{"formula": "BN", "sg": "#187", "case": "P = 8 GPa", "xc": "rVV10", "ΔV/V [%]": -12.07}
{"formula": "Sn4PtTe10", "sg": "#164", "case": "P = 6 GPa", "xc": "rev-vdW-DF2", "ΔV/V [%]": -8.766}
{"formula": "Mo2Si5C7", "sg": "R3m", "case": "at 4 GPa", "xc": "DFT-PBEsol", "ΔV/V [%]": -1.713}
{"formula": "GeBiSbSe4", "sg": "#119", "case": "P = 8 GPa", "xc": "DFT-PBEsol", "ΔV/V [%]": -10.47}